Ca$_2$AgCuP$_2$ (calcium silver copper phosphide) [P$\bar{6}$m2, No. 187] was studied in DFT-HSE06, where its computed minimum vertical band gap equals 1.189 eV, its VRH shear modulus G equals 43.41 GPa, its VRH-averaged elastic modulus E equals 107.8 GPa, its elastic tensor component C$_{11}$ equals 164.1 GPa, its elastic tensor component C$_{12}$ equals 62.65 GPa and its elastic tensor component C$_{13}$ equals 30.29 GPa.
Within DFT-HSE06, In3GaN4 [P-4m2] is found to have a computed minimum vertical band gap of 0.896 eV.